FeB2 (P63/mmc), (10-10) surface, 9.6 Å film
functional: r2SCAN meta-GGA
remark: doubtful
work function: 4.2 eV